DFT results

We ran r2SCAN on Ta$_2$W$_2$Ir (I4/mmm, tetragonal) and found that its density is 18.68 g/cm³, its mean distance to the nearest neighbour is 2.757 Å, its lattice constant a is 3.229 Å, its lattice constant c is 15.72 Å and its mean distance from the Ir site to its 8 nearest neighbours is 2.762 Å. We ran rVV10 on C$_6$H$_{12}$N$_4$O$_8$Sn (P-1, triclinic) and found that its density is 1.990 g/cm³, its mean distance to the nearest neighbour is 1.182 Å, its lattice constant b is 7.433 Å, its lattice constant c is 12.57 Å and its mean distance from the Sn site to its 4 nearest neighbours is 2.189 Å. When Ni$_4$In (Imma, orthorhombic) is calculated with r2SCAN, the density is 9.408 g/cm³, the mean distance to the nearest neighbour is 2.437 Å, the lattice constant a is 3.925 Å, the lattice constant b is 5.172 Å, the lattice constant c is 12.16 Å and the mean distance from the Ni site to its first shell of neighbours is 2.584 Å. When SnWS$_2$Se$_2$ (C2/m, monoclinic) is calculated with r²SCAN+rVV10, the density is 6.269 g/cm³, the mean distance to the nearest neighbour is 2.501 Å, the lattice constant a is 13.28 Å, the lattice constant b is 3.503 Å, the lattice constant c is 6.644 Å and the β of the conventional cell is 116.0 °. When AgZnAlSe3 (Cm) (Cm order with 57% unlike pairs) is calculated with HSE06, the density is 4.964 g/cm³, the mean distance to the nearest neighbour is 2.426 Å, the lattice constant a is 7.157 Å, the lattice constant b is 12.25 Å, the lattice constant c is 7.168 Å and the β of the conventional cell is 111.5 °. We ran HSE06 on Cs2SCl2Br4 (I4/mmm) and found that its density is 3.659 g/cm³, its mean distance to the nearest neighbour is 2.718 Å, its lattice constant a is 7.552 Å, its lattice constant c is 10.96 Å and its mean distance from the S site to its 6 nearest neighbours is 2.425 Å. When Mn$_3$FeZn$_{12}$ (Im-3m, cubic) is calculated with PBEsol, the density is 8.132 g/cm³, the mean distance to the nearest neighbour is 2.620 Å, the lattice constant a is 7.432 Å and the mean distance from the Zn site to its 12 nearest neighbours is 2.628 Å. We ran PBEsol on Al$_6$Te$_2$S (C2/m, monoclinic) and found that its density is 4.013 g/cm³, its mean distance to the nearest neighbour is 2.630 Å, its lattice constant a is 12.52 Å, its lattice constant b is 3.717 Å, its lattice constant c is 8.059 Å and its β of the conventional cell is 97.39 °. We ran r2SCAN on Ca$_3$SnNb$_2$O$_9$ (P-3m1, trigonal) and found that its density is 4.864 g/cm³, its mean distance to the nearest neighbour is 2.130 Å, its lattice constant a is 5.684 Å, its lattice constant c is 6.941 Å and its mean distance from the Sn site to its 6 nearest neighbours is 2.017 Å. We ran r2SCAN on Li2HgSiSe4 (I-42m) and found that its density is 4.829 g/cm³, its mean distance to the nearest neighbour is 2.394 Å, its lattice constant a is 5.771 Å, its lattice constant c is 11.53 Å and its mean distance from the Li site to its 4 nearest neighbours is 2.522 Å. When LaAlSe$_3$ (Pm-3m, cubic) is calculated with r2SCAN, the density is 5.626 g/cm³, the mean distance to the nearest neighbour is 2.662 Å, the lattice constant a is 4.917 Å and the mean distance from the Se site to its 2 nearest neighbours is 2.459 Å. We ran r²SCAN+D3(BJ) on C14H20MnN2S10 (P-1) and found that its density is 1.637 g/cm³, its mean distance to the nearest neighbour is 1.312 Å, its lattice constant a is 6.487 Å, its lattice constant b is 9.405 Å, its lattice constant c is 10.85 Å and its mean distance from the S site to its first shell of neighbours is 1.512 Å. We ran HSE06 on GaSbAl4N2P4 (Cm) and found that its density is 3.489 g/cm³, its mean distance to the nearest neighbour is 2.067 Å, its lattice constant a is 6.321 Å, its lattice constant b is 10.79 Å, its lattice constant c is 6.511 Å and its β of the conventional cell is 104.8 °. We ran r2SCAN on BaZn2 (Imma) and found that its density is 5.766 g/cm³, its mean distance to the nearest neighbour is 2.894 Å, its lattice constant a is 5.060 Å, its lattice constant b is 8.113 Å, its lattice constant c is 7.523 Å and its mean distance from the Zn site to its 10 nearest neighbours is 3.216 Å. When Al$_3$Ga$_4$N$_4$P$_3$ (Imm2, orthorhombic) is calculated with r²SCAN+rVV10, the density is 4.153 g/cm³, the mean distance to the nearest neighbour is 2.080 Å, the lattice constant a is 3.475 Å, the lattice constant b is 3.477 Å, the lattice constant c is 33.67 Å and the mean distance from the Ga site to its first shell of neighbours is 2.014 Å. When Ca$_6$Pt$_2$Au (P-31m, trigonal) is calculated with PBEsol, the density is 4.858 g/cm³, the mean distance to the nearest neighbour is 2.826 Å, the lattice constant a is 7.003 Å, the lattice constant c is 6.660 Å and the mean distance from the Ca site to its 3 nearest neighbours is 2.855 Å. We ran r2SCAN on SrBa$_2$YTe$_4$ (P2/m, monoclinic) and found that its density is 5.287 g/cm³, its mean distance to the nearest neighbour is 3.267 Å, its lattice constant a is 8.190 Å, its lattice constant b is 4.704 Å, its lattice constant c is 8.292 Å and its β of the conventional cell is 109.0 °. When Ni$_2$CoAl$_4$ (R-3m, rhombohedral) is calculated with r2SCAN, the density is 4.686 g/cm³, the mean distance to the nearest neighbour is 2.352 Å, the lattice constant a is 3.887 Å, the lattice constant c is 23.10 Å and the mean distance from the Co site to its 8 nearest neighbours is 2.423 Å. We ran HSE06 on Ba$_2$SnSe$_2$S$_2$ (P2$_1$/m, monoclinic) and found that its density is 4.551 g/cm³, its mean distance to the nearest neighbour is 2.637 Å, its lattice constant a is 7.266 Å, its lattice constant b is 7.310 Å, its lattice constant c is 8.918 Å and its β of the conventional cell is 108.6 °. We ran r2SCAN on Sr$_4$PbSe$_5$ (I4/mmm, tetragonal) and found that its density is 5.157 g/cm³, its mean distance to the nearest neighbour is 3.119 Å, its lattice constant a is 4.425 Å, its lattice constant c is 31.34 Å and its mean distance from the Se site to its 6 nearest neighbours is 3.130 Å. When MnTe (R-3m) is calculated with PBEsol, the density is 6.682 g/cm³, the mean distance to the nearest neighbour is 2.831 Å, the lattice constant a is 3.986 Å, the lattice constant c is 9.890 Å and the mean distance from the Te site to its 6 nearest neighbours is 2.831 Å. Experimentally, MnTe (hexagonal, P63/mmc) has a density of 6 g/cm³ (298 K). We ran rVV10 on AsSb$_2$Te$_4$ (R-3m, rhombohedral) and found that its density is 6.125 g/cm³, its mean distance to the nearest neighbour is 3.049 Å, its lattice constant a is 4.453 Å, its lattice constant c is 39.25 Å and its mean distance from the As site to its 6 nearest neighbours is 3.031 Å. When ScInBr6 (Fm-3m) is calculated with HSE06, the density is 3.533 g/cm³, the mean distance to the nearest neighbour is 2.646 Å, the lattice constant a is 10.63 Å and the mean distance from the In site to its 6 nearest neighbours is 2.674 Å. We ran r2SCAN on SnHg$_5$SeTe$_5$ (Pm, monoclinic) and found that its density is 8.744 g/cm³, its mean distance to the nearest neighbour is 2.827 Å, its lattice constant a is 7.534 Å, its lattice constant b is 4.311 Å, its lattice constant c is 10.76 Å and its β of the conventional cell is 91.84 °. We ran PBEsol on Ti$_2$ZrCo$_3$ (P4/mmm, tetragonal) and found that its density is 7.478 g/cm³, its mean distance to the nearest neighbour is 2.524 Å, its lattice constant a is 2.916 Å, its lattice constant c is 9.499 Å and its mean distance from the Ti site to its 8 nearest neighbours is 2.497 Å. We ran HSE06+D3 on GeF$_4$ (germanium tetrafluoride) (C2/c, monoclinic) and found that its density is 3.151 g/cm³, its mean distance to the nearest neighbour is 1.690 Å, its β of the conventional cell is 117.0 ° and its mean distance from the Ge site to its 4 nearest neighbours is 1.690 Å. When GeF4 (I-43m) is measured, the density is 3.148 g/cm³ (solid). When Pt$_5$CoAl$_4$ (P4/mmm, tetragonal) is calculated with PBEsol, the density is 13.57 g/cm³, the mean distance to the nearest neighbour is 2.638 Å, the lattice constant a is 2.825 Å, the lattice constant c is 17.51 Å and the mean distance from the Pt site to its 8 nearest neighbours is 2.657 Å. We ran HSE06 on KGaSiS4 (I-4) (I-4 order with 33% unlike pairs) and found that its density is 2.399 g/cm³, its mean distance to the nearest neighbour is 2.278 Å, its lattice constant a is 6.544 Å and its lattice constant c is 25.72 Å. We ran PBEsol on Cr$_2$Ir$_3$Zn (P4/mmm, tetragonal) and found that its density is 15.85 g/cm³, its mean distance to the nearest neighbour is 2.574 Å, its lattice constant a is 2.692 Å, its lattice constant c is 10.78 Å and its mean distance from the Cr site to its 12 nearest neighbours is 2.618 Å. We ran rev-vdW-DF2 on beta-tin monoselenide and found that its density is 6.128 g/cm³, its mean distance to the nearest neighbour is 2.742 Å, its lattice constant a is 4.265 Å, its lattice constant b is 11.76 Å, its lattice constant c is 4.272 Å and its shortest distance from Sn to another atom is 2.742 Å. In experiments on SnSe (orthorhombic, Pnma), the density is 6.18 g/cm³. We ran HSE06 on Ca$_2$SiS$_4$ (calcium thiosilicate) (P2$_1$/m, monoclinic) and found that its density is 2.505 g/cm³, its mean distance to the nearest neighbour is 2.316 Å, its lattice constant a is 6.449 Å, its lattice constant b is 6.601 Å, its lattice constant c is 7.727 Å and its β of the conventional cell is 107.6 °. We ran r2SCAN on V$_3$WTi$_2$C$_6$ (C2/m, monoclinic) and found that its density is 7.309 g/cm³, its mean distance to the nearest neighbour is 2.093 Å, its lattice constant a is 5.200 Å, its lattice constant b is 9.006 Å, its lattice constant c is 5.191 Å and its β of the conventional cell is 109.5 °.